{"formula": "Pd2PuSi2", "sg": "I4/mmm, No. 139", "xc": "r2SCAN", "colour CIELAB (L*)": 76, "colour CIELAB (a*)": -1, "colour CIELAB (b*)": 9, "colour CIELAB (C*)": 9}
{"formula": "Rh2HfAl", "sg": "P4/mmm", "xc": "r2SCAN", "colour CIELAB (L*)": 70, "colour CIELAB (a*)": 8, "colour CIELAB (b*)": 3, "colour CIELAB (C*)": 9}
{"formula": "HfTaIr2", "sg": "P4/mmm", "xc": "r2SCAN", "colour CIELAB (L*)": 74, "colour CIELAB (a*)": -1, "colour CIELAB (b*)": -7, "colour CIELAB (C*)": 7}
{"formula": "SmCuP2", "sg": "I4/mmm", "xc": "r2SCAN", "colour CIELAB (L*)": 72, "colour CIELAB (a*)": 4, "colour CIELAB (b*)": 4, "colour CIELAB (C*)": 6}